Computed values

Q: What does r2SCAN give for InGaZnO4 (R3m) (+2% uniaxial strain along [0001])?
A: The mean transverse strain is -0.599 %.

Task: estimate the HSE06 result for Sr2CoZnO2Se2 (P3m1) (-1% uniaxial strain along [11-20]) (remark: not the ground state).
Answer: mean transverse strain 0.316 %

Task: estimate the r2SCAN result for AlN (P42/mnm) (+3% uniaxial strain along [110]).
Answer: mean transverse strain -0.546 %

Q: What does r2SCAN give for Mg5SSeTe3 (R3m) (+0.8% uniaxial strain along [0001])?
A: The mean transverse strain is -0.223 %.

Task: estimate the HSE06 result for ordered Mg0.5Cd0.5Se (R3m) (-3.6% uniaxial strain along [0001]).
Answer: mean transverse strain 1.045 %

Task: estimate the r2SCAN result for cinnabar-phase CdTe (+0.5% uniaxial strain along [1-100]).
Answer: mean transverse strain -0.148 %

Q: What does r2SCAN give for LaScGa2 (P4/mmm) (+0.5% uniaxial strain along [001])?
A: The mean transverse strain is -0.167 %.

Task: estimate the HSE06 result for MgBe5S2Te4 (P3m1) (+3% uniaxial strain along [0001]).
Answer: mean transverse strain -0.543 %

Task: estimate the r2SCAN result for CoCuAl (I4mm) (-2.4% uniaxial strain along [110]).
Answer: mean transverse strain 0.830 %

Task: estimate the HSE06 result for ordered Hg0.2Zn0.8Te (R3m) (+1.5% uniaxial strain along [1-100]).
Answer: mean transverse strain -0.413 %

Q: What does PBEsol give for YScIn2N4 (R3m) (-2% uniaxial strain along [0001])?
A: The mean transverse strain is 0.453 %.

Task: estimate the r2SCAN result for Ba2IrO4 (I4/mmm) (-1.5% uniaxial strain along [110]).
Answer: mean transverse strain 0.477 %